Calculated properties

## intermetallic CeNiAl4 (space group Cmcm, no. 63)
PET-OMat-S (machine-learned potential) results
E_f: -0.54 eV atom⁻¹

## yttrium rhodium silicide Y2RhSi3 (space group P6_3/mmc, no. 194)
vdW-DF3-opt2 results
remark: doubtful: it includes the strain energy of another functional's geometry
E_f: -0.95 eV atom⁻¹

## intermetallic YScNi2Zn (space group Imm2, no. 44)
DFT-HSE06 results
remark: doubtful: it includes the strain energy of another functional's geometry
E_f: -0.47 eV atom⁻¹

## Cd5S3SeTe (space group Imm2, no. 44)
DFT-r2SCAN results
E_f: -0.74 eV atom⁻¹

## Ga8Rh5IrLa4Mg2 (space group Fmm2, no. 42)
DFT-r2SCAN results
E_f: -0.74 eV atom⁻¹

## Bi4Y3La5As2Te2 (space group Cm, no. 8)
DFT-HSE06 results
E_f: -1.50 eV atom⁻¹

## titanium palladium silicide Ti2PdSi2 (space group P4/mbm, no. 127)
optB88-vdW results
remark: doubtful: it includes the strain energy of another functional's geometry
E_f: -0.69 eV atom⁻¹

## Mo4InGeC2 (space group P-6m2)
DFT-PBEsol results
E_f: -0.13 eV atom⁻¹